Simulation summary

tetragonal Mg8Ga [No. 139]; r²SCAN; lattice constant a: 9.340 Å; lattice constant c: 4.414 Å; density: 2.279 g/cm³; mean distance to the nearest neighbour: 3.043 Å; mean distance from Mg to its 12 nearest neighbours: 3.122 Å
monoclinic Mg5HfAu6(100) surface [No. 12], 20.9 Å thin film; r²SCAN; work function: 4.10 eV
quadruple perovskite CaMn3V4O12, Fe_V, 1 out of 8; GGA-PBEsol; substitution energy: 3.27 eV
triclinic HfH2Se2 [No. 2], V_Se⁰, supercell of 35 atoms; LDA (remark: doubtful); calculated widest gap near the Fermi level: 1.289 eV
Sn3GeS4Se4, two-dimensional crystal; r²SCAN; electron affinity: 5.45 eV
rhombohedral CaAgF3 [No. 161]; HSE; volume: 16.0 Å³ per atom
orthorhombic Zr2TiSiO8 [No. 35], Hf_Ti, 1 out of 4; RS-DDH; calculated widest gap near the Fermi level: 4.264 eV; calculated gap between filled and empty levels: 4.264 eV
L12 MnNi3(311) surface [No. 221], 5.3 Å thin film; HSE; magnetic moment: 1.63 μB per atom